Simulation summary

Compound  Space group  Theory  Result
LaMg2MnN4  Pmn21  HSE06  calculated electronic band gap 2.06 eV
Ta6Nb3Te2S3  P21/m  r²SCAN  number of 5d electrons per tantalum atom in filled states 4.0; tantalum 5d band centre (filled states only, Fermi level at zero) -2.40 eV; number of 4d electrons per niobium atom in filled states 4.4; niobium 4d band centre (filled states only, Fermi level at zero) -3.01 eV; number of 5s electrons per tellurium atom in filled states 1.8; tellurium 5s band centre (filled states only, Fermi level at zero) -12.22 eV
C10H15Cl2N3Zn  P-1  r²SCAN+rVV10  electron band mass 6.50 m_0
Gd3Pt4  R-3  r²SCAN  local magnetic moment on Gd 7.03 Bohr magnetons
La4Cu  I4/m  r²SCAN  stiffness coefficient c11 49.4 GPa; stiffness coefficient c12 19.2 GPa; stiffness coefficient c13 16.8 GPa; stiffness coefficient c33 62.6 GPa; stiffness coefficient c44 16.5 GPa; stiffness coefficient c66 17.7 GPa
ordered Cs0.5Rb0.5S  Pnma  HSE06  calculated electronic band gap 2.75 eV
Y2H2BrCl3  P3m1  r²SCAN+rVV10  E(VB) − E(VB−1) 0.29 eV
Rb4Ce3PuS8  R-3m  r²SCAN+rVV10  number of 4p electrons per rubidium atom in filled states 6.0; occupied Rb 4p band centre relative to the VBM -11.87 eV; number of 5d electrons per cerium atom in filled states 1.7; number of 4f electrons per cerium atom in filled states 1.2; occupied Ce 4f band centre relative to the VBM -0.33 eV; number of 6d electrons per plutonium atom in filled states 2.0
Hf3FePt12  P4/mmm  r²SCAN  net spin moment 0.00 μB per atom
NaLiMoBr6  P-31c  r²SCAN+U+rVV10 shifted to the HSE06 gap  n∞ 2.26; optical dielectric constant 5.11; refractive index n (λ = 589 nm) 1.95; Δn(λ → ∞) 0.109; optical anisotropy Δn (589 nm) 0.066; direct absorption edge (α = 1 μm⁻¹) 1.23 eV
Fe2Ni9Au  P4/mmm  r²SCAN  net spin moment 1.04 μB per atom
NaPtPb2  Cmcm  r²SCAN  atomic volume 24.9 A^3/atom
TlMgTeI  P3m1  r²SCAN+rVV10  number of 6s electrons per thallium atom in filled states 2.0; occupied Tl 6s band centre relative to the VBM -4.56 eV; number of 6p electrons per thallium atom in filled states 1.0; number of 5s electrons per tellurium atom in filled states 1.8; occupied Te 5s band centre relative to the VBM -10.30 eV; number of 5p electrons per tellurium atom in filled states 5.1
Sr3La3ScSe8  R-3m  r²SCAN+rVV10  mean atoms-in-molecules (AIM) basin volume for Sr 19.4 Å^3; mean atoms-in-molecules (AIM) basin volume for La 23.1 Å^3; mean atoms-in-molecules (AIM) basin volume for Sc 11.6 Å^3; mean atoms-in-molecules (AIM) basin volume for Se 38.3 Å^3
Y3Co3Ru  Cmcm  r²SCAN  heat of formation -0.15 eV per atom
Fe2RhSi  P4mm  r²SCAN  imaginary dielectric function ε2 (interband only) at 0.5 eV 28; imaginary dielectric function ε2 (interband only) at 0.75 eV 41; imaginary dielectric function ε2 (interband only) at 1 eV 32; imaginary dielectric function ε2 (interband only) at 1.25 eV 35; imaginary dielectric function ε2 (interband only) at 1.5 eV 34; imaginary dielectric function ε2 (interband only) at 2 eV 21